Simulation summary

elemental silicon-I, In_Si–Ni_i complex, charge 0, spin 1/2, about Cs symmetry, nucleus: Ni with 5 Si at 2.27 to 2.37 Å and 1 In at 2.53 Å, part of the defect and with the most spin
functional: DD-PBE0 on HSE06 geometries
remark: not checked against measurements
quadrupole coupling eQVzz/h of ⁶¹Ni: -6.47 MHz

amorphous In-Ga-O with In:Ga = 1:1, O atom (neighbours Ga at 1.96 Å (which has 5 O), In at 2.11 Å (6 O), In at 2.19 Å (6 O), In at 2.27 Å (5 O); 2.09 Å from the defect) at an O vacancy (charge 0; the missing O was bonded to 2 In and 2 Ga; nearest metals Ga at 1.3 Å, In at 1.9 Å, In at 2.2 Å, Ga at 2.6 Å and Ga at 3.6 Å)
functional: HSE06 on r2SCAN geometries
remark: such values missed their lab check; a learned potential made the glass; the sign means little, as η is near 1
quadrupole coupling C_Q of ¹⁷O: -3.22 MHz
field-gradient asymmetry η: 0.90

cubic SrTiO3 (Pm-3m) with a 6.25% Ta fraction on the Ti sublattice (1.0×10²¹ cm⁻³), periodically repeated neutral dopants, lattice constants fixed at the undoped r2SCAN values, no SOC
functional: HSE06 on r2SCAN geometries
remark: not checked against measurements
computed band gap of the undoped host: 3.306 eV

clean InP (111)A substrate with the (2×2) surface structure, reaction Zn(CH3)2(g) → ZnCH3* + CH3* (dissociative adsorption; ZnCH3 goes to the P atom and CH3 to the In atom) at two bonded surface atoms (bare In and bare P), 1.80 nm² surface cell
functional: transition-state theory on RPBE//r2SCAN+rVV10
remark: r2SCAN+rVV10 missed its lab check on barriers
log10 of the rate of crossing the barrier in s⁻¹ (from the gas at 1 Torr, per free site, 400 °C): -2.4
log10 of the rate of crossing the barrier in s⁻¹ (from the gas at 1 Torr, per free site, 550 °C): -1.6
log10 of the rate of crossing the barrier in s⁻¹ (from the gas at 1 Torr, per free site, 700 °C): -1.1

hexagonal boron nitride, C_N–Si_B complex, at the measured lattice, charge 0, atom: C with 2 B at 1.47 Å and 1 Si at 1.64 Å, part of the defect
functional: r2SCAN ΔSCF
remark: such values missed their lab check
core-level C 1s binding-energy shift (relative to C on N's site at charge -1): 1.90 eV
initial-state part of the C 1s shift (relative to C on N's site at charge -1): 2.01 eV
final-state (screening) part of the C 1s shift (relative to C on N's site at charge -1): -0.11 eV

the reaction CH3CH(CH3)OH* → CH3CH(CH2)OH* + H* on Ru(0001) precovered with 1.9 (MeCp) per nm², 1.59 nm² cell
functional: harmonic transition-state theory on RPBE//rev-vdW-DF2
remark: any barrier to entering the layer is left out; may be too fast, as any rise to the separated fragments isn't counted
log10 of the reaction probability per collision from the gas (300 °C, if the layer doesn't block it): -15.9

diffusion of the interstitial F along the Σ9 (221)[1-10] symmetric tilt grain boundary in CsCl-type RuAl
functional: r2SCAN
remark: not checked against measurements
migration barrier (along [1-10]): 2.20 eV
migration barrier (along [11-4]): 2.33 eV
migration barrier in the easiest direction minus the bulk's: 2.08 eV
migration barrier in the easiest direction minus the bulk's, plus the segregation energy: -0.58 eV

SiC (4H polytype, (0001) surface, each top Si singly H-terminated), etch step (*C)Si(OH)3 + H2O(g) → *CH + Si(OH)4(g) (H2O breaking the last Si-C back bond; once the site has reacted with 2 H2O), 0.98 nm² surface cell
functional: HSE06-D3(BJ)//r2SCAN+rVV10 with a ωB97M-V cluster correction
remark: not checked against measurements; on the hexagonally stacked one of this polytype's two terraces
adsorption energy before reaction (negative if bound): -0.53 eV

the reaction Zr(CH3)2* → Zr(CH2)(CH3)* + H* on Al-terminated D023-ZrAl3(110)
functional: optB88-vdW//rev-vdW-DF2
remark: the same calculation in rev-vdW-DF2 missed its lab check; the barrier may be too low, as DFT didn't follow the whole path
activation barrier from the adsorbed reactant: 0.93 eV

the gas-phase dissociative ionization e⁻ + Si(OMe)3(Me-amd) → Si(OMe)2(Me-amd)⁺ + OCH3 + 2 e⁻, Me-amd: N,N'-dimethylacetamidinato
functional: B2GP-PLYP-D3(BJ)//ωB97X-D3(BJ)
remark: not checked against measurements
thermochemical threshold energy at 0 K: 8.97 eV

carbon [Fd-3m], O_C center, total spin moment of 0 μB in the +2 charge state and 1 μB in the +1 charge state
functional: DD-r2SCAN
remark: such values missed their lab check
relaxation energy (charge +2, from the geometry of charge +1): 0.40 eV
Huang Rhys factor (charge +2, from the geometry of charge +1): 9.7
effective phonon energy (charge +2, along the +2/+1 configuration coordinate): 42 meV
relaxation energy (charge +1, from the geometry of charge +2): 0.90 eV
Huang Rhys factor (charge +1, from the geometry of charge +2): 11
effective phonon energy (charge +1, along the +2/+1 configuration coordinate): 81 meV

amorphous In-Ga-Zn-O (In:Ga:Zn = 1:4:1), H atom (neighbours Zn at 1.62 Å (which has 3 O), Ga at 1.68 Å (4 O); nearest O at 2.56 and 2.56 Å) at an O vacancy holding one H (charge +1; as H on metal; the missing O was bonded to 2 Ga and 1 Zn; nearest metals Zn at 1.6 Å, Ga at 1.7 Å, Ga at 3.1 Å, Ga at 3.1 Å and Ga at 3.3 Å)
functional: HSE06 on r2SCAN geometries
remark: such values missed their lab check, which had only other elements; a learned potential made the glass
quadrupole coupling C_Q of ²H: 0.113 MHz
field-gradient asymmetry η: 0.02

one V atom on free-standing monolayer 1T-TiS2 with two S vacancies, one in each face and as close as they can be
functional: RPBE on r2SCAN+rVV10 geometries
remark: not checked against measurements; the empty opening is metastable; assumes that the spin changes freely
barrier to pass through the sheet from where it lands: 1.05 eV

LaCl3(10-10), reaction La(HCOO)* + 2 Cl* → La vacancy + LaCl2(HCOO)(g) at a top La atom (originally bonded to 8 Cl), 1.96 nm² surface cell
functional: rev-vdW-DF2//r2SCAN+rVV10
remark: not checked against measurements
desorption energy of the etch product: 4.58 eV

F-terminated m-HfO2(-111) (18.3 F nm⁻²), O atom (bonded to C and Si; one of 2 alike) of intact adsorbed Si(OEt)4, at a coverage of 0.76/nm²
functional: r2SCAN on r2SCAN+rVV10 geometries
remark: the surface is metastable, as it has a lower form; a bond of the surface opens
Bader charge of O (ground state): -1.40 e
Bader charge of O (with the core hole, counting its charge): -0.78 e
adsorbate's gain of Bader electrons with the core hole (which overstates the charge transfer): 0.08
range of the initial-state O 1s shifts over the like atoms (highest less lowest): 0.23 eV

Mg-doped monoclinic HfO2 (P21/c) with Mg on 6.25% of cation sites and charge-compensating vacancies on 3.12% of O sites, lattice-matched to the polar phase's (111) plane under -2% biaxial strain, own minimum-energy orientation, cation disorder from a single Hf30Mg2O62 SQS
functional: PBEsol
remark: not checked against measurements; the monoclinic phase is strongly distorted
computed band gap (counting any defect levels): 3.98 eV

Si–N bond cleavage by aqueous OH⁻ in the silicon nitride cluster model Si(NH2)2(OH)-NHSiH3, 4 additional explicit water molecules, 1 M etchant, associative mechanism
functional: LC-ωPBE-D3(BJ)/SMD//B3LYP-D4
remark: this method missed its lab check; ωB97M-V's Si-N barriers are far below those from measured etch rates
Gibbs energy barrier at 25 °C (largest rise from the reactants or any minimum reached first): 58.4 kJ/mol
log10 of the Eyring rate per bond in s⁻¹ (25 °C, 1 mol/L of etchant): 2.6

Ge dangling bond back-bonded to two Ge and one O near the HfO2/Ge(001) interface, 0.4 Å into the Ge from interface 2, the lower (001) face of Ge against HfO2, total charge 0, reaction: Ge-H → H in one of that atom's back bonds
functional: r2SCAN + harmonic transition-state theory
remark: one path at one site in one model; only H's modes are counted; no tunnelling; not checked against measurements
kinetic isotope effect on the forward rate, hydrogen over deuterium (at 125 °C): 2.1
kinetic isotope effect on the forward rate, hydrogen over deuterium (at 400 °C): 1.7
kinetic isotope effect on the reverse rate, hydrogen over deuterium (at 125 °C): 1.6
kinetic isotope effect on the reverse rate, hydrogen over deuterium (at 400 °C): 1.5

pristine (100) face of TiN, ordered monolayer of the thiol C11H22S (R-SH → RS* + ½ H2, R = undec-10-enyl), coverage 3.2 molecules nm⁻², 2 per surface cell
functional: r2SCAN+rVV10 on rev-vdW-DF2 geometries
remark: this kind of calculation missed its lab check; such changes were mostly too negative
change in work function on coating: 1.24 eV

θ-aluminum(III) oxide [C2/m], H_i–H_i complex, charge -1, spin 1/2, about C1 symmetry, nucleus: O with 1 H at 1.50 Å and 3 Al at 1.84 to 1.92 Å, 1.5 Å from the atom with the most spin
functional: PBEsol on HSE06 geometries
remark: this charge is never the stable one
isotropic ¹⁷O hyperfine coupling a: -117 MHz
axial ¹⁷O hyperfine coupling b (A∥ = a + 2b): -34.3 MHz
quadrupole coupling eQVzz/h of ¹⁷O: -1.04 MHz
net spin on the atom (in its Voronoi cell): 0.211 electrons

insertion reaction MoO2Br2 + SiHCl → MoO2(SiHBrCl)Br in the gas phase
functional: transition-state theory with Eckart tunneling on PW6B95-D3(BJ)//ωB97X-D3(BJ)
remark: the same calculation in ωB97M-V missed its lab check on rates; in ωB97M-V at 300 °C it's limited by collisions, so only an upper bound; overstated, as the saddle lies below the reactants; may be far slower at low pressure
log10 of the rate constant in cm³ molecule⁻¹ s⁻¹ (100 °C, high-pressure limit): -9.5
log10 of the rate constant in cm³ molecule⁻¹ s⁻¹ (200 °C, high-pressure limit): -9.5
log10 of the rate constant in cm³ molecule⁻¹ s⁻¹ (300 °C, high-pressure limit): -9.4
log10 of the rate constant in cm³ molecule⁻¹ s⁻¹ (400 °C, high-pressure limit): -9.4

amorphous In-Ga-Zn-O (In:Ga:Zn = 4:1:1), O atom (neighbours Zn at 2.02 Å (which has 5 O), Zn at 2.03 Å (5 O), In at 2.11 Å (5 O), In at 2.26 Å (6 O)), non-defective cell, melt-quench realization 7, spectrum broadened by 1 eV, photon energies calibrated using the experimental ZnO peak
functional: r2SCAN with half a core hole
remark: such values missed their lab check; a learned potential made the glass
onset of the O K-edge absorption (where the cross-section reaches 0.25 Mb): 531.57 eV
centroid of the O K-edge absorption (over 528 to 548 eV): 538.69 eV
peak energy of the O K-edge absorption (1st of 4 peaks): 534.1 eV
peak energy of the O K-edge absorption (2nd of 4 peaks): 537.0 eV
peak energy of the O K-edge absorption (3rd of 4 peaks): 539.8 eV
peak energy of the O K-edge absorption (4th of 4 peaks): 545.7 eV

a-Ga2O3, O atom (bonded to 3 Ga; 2.92 Å from the defect) at an O vacancy holding one H (charge -1; as H on metal; the missing O was bonded to 3 Ga; nearest metals Ga at 1.6 Å, Ga at 1.9 Å, Ga at 2.1 Å, Ga at 3.2 Å and Ga at 3.4 Å)
functional: r2SCAN
remark: such values missed their lab check; a learned potential made the glass; metals trap two of the electrons
quadrupole coupling C_Q of ¹⁷O: 5.09 MHz
field-gradient asymmetry η: 0.88

Co_1 on clean NiAl(110)
functional: transition-state theory on RPBE with r2SCAN+rVV10's prefactor
remark: the same calculation in r2SCAN+rVV10 missed its lab check on barriers
rate per path of hopping in the easiest direction (25 °C): 150000 s⁻¹
rate per path of hopping in the easiest direction (100 °C): 4.6e+06 s⁻¹
rate per path of hopping in the easiest direction (250 °C): 2.2e+08 s⁻¹
rate per path of hopping in the easiest direction (400 °C): 1.9e+09 s⁻¹

Zn at an Nb site in a-NbN, sample mean, one value per site
functional: PBEsol on r2SCAN geometries
remark: not checked against measurements; a learned potential made the glass
substitution energy (against bulk Zn and bulk Nb): 2.52 eV

divanadium nitride [P-31m], vacancy-mediated migration of Ag, replacing vanadium, with a vanadium-site vacancy as its partner
functional: r2SCAN
Bader charge of Ag (at the transition state): -0.30 e
magnetic moment of Ag (at the transition state): 0 μB
relaxation volume (at the transition state): 2.4 Å³
shortest Ag-N distance (at the transition state): 2.20 Å
shortest Ag-V distance (at the transition state): 2.68 Å

Mo(110)–monoclinic HfO2(010)–Mo(110) junction with O added at an areal density of 5.6 nm⁻², added O atom (bonded to 3 Hf at 2.07 to 2.11 Å; 3.8 Å into the monoclinic HfO2(010) from the electrode's outer plane) at interstitial O (3.8 Å into the monoclinic HfO2(010) from the electrode's outer plane) in a stack
functional: r2SCAN
remark: one small model of the interface; includes a wider rearrangement of the stack; atoms move off their sites
Bader charge of O (ground state): -1.34 e
gain of electrons on the atom with a core hole (in the bands within about 1 eV of the Fermi level): 0.00

an adatom of Mn on free-standing monolayer 2H-WSe2
functional: HSE06
remark: such sites, shapes and spins missed their lab check
height of the Mn atom above the sheet's outer atomic plane (charge 0): 2.77 Å
Bader charge of the Mn atom (charge 0): 0.22 e

six-coordinate site of α-AlF3(01-12), ligand transfer F* + TiCl4 → Cl* + TiFCl3, which hands Cl to a top Al atom (originally bonded to 6 F; already with 1 Cl in place of as many F), 1.92 nm² surface cell
functional: r2SCAN+rVV10
remark: not checked against measurements; the ligand ends on another atom
reaction energy (from the separated reactants to the separated products): 0.14 eV

Mo3Al [Pm-3n], W_Al center
functional: r2SCAN
Bader charge of W: -0.22 e
magnetic moment of W: 0 μB
relaxation volume: 4.1 Å³
shortest W-Mo distance: 2.78 Å

an extra Cl atom in amorphous W4N, in one cell, at the highest saddle of the easiest endless path, with nearby atoms W 2.25, W 2.28, W 2.40, W 2.47 Å away, without zero-point energy
functional: r2SCAN
remark: not checked against measurements; for H in metallic glasses such barriers are mostly above the measured ones; a learned potential made the glass
activation energy of permeation (per atom, from Cl2 gas): 4.40 eV

amorphous InGaZnO4 of low density (5.24 g/cm³), Zn atom (neighbours O at 1.88, 1.89 and 1.93 Å; nearest metal Ga at 3.07 Å; 2.64 Å from the defect) at an O vacancy (charge +2; the missing O was bonded to 1 In, 1 Ga and 1 Zn; nearest metals Ga at 2.4 Å, In at 2.5 Å, Zn at 2.6 Å, Ga at 2.8 Å and Zn at 3.3 Å)
functional: HSE06 on r2SCAN geometries
remark: such values missed their lab check; a learned potential made the glass
quadrupole coupling C_Q of ⁶⁷Zn: 56.0 MHz
field-gradient asymmetry η: 0.15